Simulation summary

Compound & Case & Theory & Remark & Change in initial-state Si 2p binding energy caused by the defect at one atom 2.0 Å from its centre [eV] & Change in initial-state O 1s binding energy caused by the defect at one atom 2.0 Å from its centre [eV] & Change in initial-state O 1s binding energy caused by the defect at one atom 2.4 Å from its centre [eV] & Change in initial-state Si 2p binding energy caused by the defect at one atom 2.6 Å from its centre [eV] & Defect-induced chemical shift of the oxygen 1s binding energy (initial state, one atom, 3rd highest value among 3 environments at 2.7 Å from the defect centre) [eV] & Initial-state O 1s core-level shift (CLS) in binding energy due to the defect for a single atom at 2.7 Å from its centre (2nd highest in value of 3 inequivalent sites there) [eV] \\
\hline
SiO₂/4H-SiC(1-100) interface & O vacancy (charge +2; 5.4 Å into the amorphous SiO2 from the interface; nearest its centre are Si at 2.0 Å, O at 2.0 Å and O at 2.4 Å) in a stack & PBEsol on HSE06 geometries & atoms' shifts narrowly missed their lab check; one small model of the interface & 2.65 & 2.71 & 2.00 & 2.31 & 1.26 & 1.93 \\